Calculated properties

crystal; symmetry; functional; result
Fe₂VS₃; P2₁/m; r2SCAN+rVV10; "density of states effective mass of holes 2.8 m_e; valence-band effective DOS at 300 K 1.1e+20 per cm³; ΔE to next VB (same spin) 0.15 eV"
C₉H₁₀EuNO₁₂; P1̄; r2SCAN+rVV10; "density of states effective mass of holes 12 m_e; valence-band effective DOS at 300 K 1e+21 per cm³; ΔE to next VB (same spin) 0.00 eV; energy spacing ΔE between the α- and β-spin valence-band tops 0.08 eV"
MnSb₂N₄H₈S₄; C2/c; r2SCAN+rVV10; "density of states effective mass of holes 6.7 m_e; valence-band effective DOS at 300 K 4.4e+20 per cm³; ΔE to next VB (same spin) 0.02 eV"
NH₄NiPO₄·H₂O; Pmn2₁; r2SCAN+U+rVV10; "density of states effective mass of holes 15 m_e; valence-band effective DOS at 300 K 1.4e+21 per cm³; ΔE to next VB (same spin) 0.00 eV"
PrTeI; Pmmn; r2SCAN+rVV10; "density of states effective mass of holes 0.67 m_e; valence-band effective DOS at 300 K 1.4e+19 per cm³; VB1–VB2 splitting 0.42 eV"
V₂O₅; P1; r2SCAN+rVV10; "density of states effective mass of holes 6.2 m_e; valence-band effective DOS at 300 K 3.9e+20 per cm³; VB1–VB2 splitting 0.20 eV"
Sb3AsS6; Cmc21; r2SCAN+rVV10; "density of states effective mass of holes 2.9 m_e; valence-band effective DOS at 300 K 1.2e+20 per cm³; VB1–VB2 splitting 0.00 eV"
Ac₂SnBr₈; C2/m; r2SCAN+rVV10; "density of states effective mass of holes 11 m_e; valence-band effective DOS at 300 K 8.5e+20 per cm³; VB1–VB2 splitting 0.84 eV"